Computed values

rVV10 run on Hf3Zr2S6Te4 (P1), neutral Te-on-S antisite (site 6 of 6), 30-atom cell, from the pure elements (remark: doubtful: it relaxed to a cell whose proportions differ from the given one's by over 8%) finished: E_f = 1.32 eV
r2SCAN run on orthorhombic PdNiAuIn intermetallic (Pmmm), neutral Ni-on-In antisite (Ni_In), 32-atom cell, from the pure elements finished: E_f = 1.76 eV
r2SCAN run on monoclinic Zn₃SSeTe (Pm), neutral vacant Se site (Va_Se) (site 1 of 2), 24-atom cell, from the pure elements finished: E_f = 3.70 eV
OFR2 run on triclinic NiSe₂V₂O₁₀ (P1̄), neutral vacant Se site (Va_Se), 30-atom cell, from the pure elements (remark: doubtful: it includes the strain energy of another functional's geometry) finished: E_f = 4.16 eV
HSE06 run on Mg4Pd3Au (R-3m), neutral Pd vacancy (site 2 of 2), 32-atom cell, from the pure elements (remark: doubtful: it includes the strain energy of another functional's geometry) finished: E_f = 1.63 eV
PBEsol run on monoclinic ordered GaP₀.₃₇₅As₀.₆₂₅ (Cm), neutral vacant As site (Va_As) (site 5 of 5), 32-atom cell, from the pure elements finished: E_f = 2.91 eV
LDA run on tetragonal TaWGe₂Si₂ (P4/mmm), neutral Si-on-Ge antisite (Si_Ge), 24-atom cell, from the pure elements (remark: doubtful: it includes the strain energy of another functional's geometry) finished: E_f = -0.34 eV
HSE06 run on rhombohedral magnesium cadmium zinc oxide Mg₃CdZn₃O₇ (R3m), neutral vacant Mg site (Va_Mg) (site 1 of 3), 42-atom cell, from the pure elements (remark: doubtful: it includes the strain energy of another functional's geometry) finished: E_f = 9.52 eV
MS-B86bl run on trigonal MgPb₂SSe₂ (P3m1), neutral Pb-on-S antisite (Pb_S), 24-atom cell, from the pure elements finished: E_f = 3.41 eV
HSE06 run on Mg3In2SnO8 (Cm), neutral O vacancy (site 5 of 8), 28-atom cell, from the pure elements (remark: doubtful: it includes the strain energy of another functional's geometry) finished: E_f = 4.52 eV
LDA run on orthorhombic Sc₅Si₂Te (Fmmm), neutral Te-on-Sc antisite (Te_Sc) (9-fold site), 32-atom cell, from the pure elements (remark: doubtful: it includes the strain energy of another functional's geometry) finished: E_f = 0.20 eV
MACE-MPA-0 (machine-learned potential) run on TiAu12Ag3 (P4/mmm), neutral Ag vacancy (site 1 of 2), 32-atom cell, from the pure elements finished: E_f = 0.57 eV